Relaxed structures from a DFT study of the gas-phase protolysis Ir(acac)(cod) + HCOOH → Ir(HCOO)(cod) + Hacac; Hacac: acetylacetone (enol), acac: acetylacetonate, cod: 1,5-cyclooctadiene

They can include metastable forms and fragments. Learned potentials proposed many of the starting structures.

The reactants' complex (14 C, 21 H, 1 Ir and 4 O atoms, singlet), relaxed in ωB97X-D3(BJ):
40
pbc="F F F"
Ir 0.354 0.426 -0.163
C -3.74 -1.069 -0.472
H -4.106 -0.807 0.533
H -4.542 -0.904 -1.202
H -3.464 -2.135 -0.455
C -2.512 -0.254 -0.783
O -1.53 -0.426 0.033
C -2.514 0.603 -1.887
H -3.432 0.641 -2.472
C -1.456 1.434 -2.313
C -1.661 2.326 -3.513
H -1.477 3.37 -3.214
H -0.912 2.07 -4.278
H -2.667 2.238 -3.94
O -0.305 1.514 -1.783
C 1.875 1.822 0.08
H 1.59 2.742 -0.447
C 2.342 0.75 -0.73
H 2.367 0.934 -1.812
C 3.307 -0.32 -0.228
H 3.982 -0.616 -1.046
H 3.954 0.102 0.556
C 2.549 -1.555 0.29
H 3.145 -2.103 1.042
H 2.384 -2.254 -0.545
C 1.184 -1.196 0.849
H 0.469 -2.029 0.835
C 0.934 -0.147 1.774
H 0.045 -0.253 2.407
C 2.039 0.729 2.361
H 2.977 0.156 2.413
H 1.787 0.984 3.401
C 2.226 2.018 1.543
H 1.554 2.797 1.938
H 3.254 2.412 1.649
O -1.953 -3.724 0.934
C -2.049 -3.203 2.017
H -2.217 -3.767 2.958
O -1.976 -1.898 2.261
H -1.805 -1.408 1.409
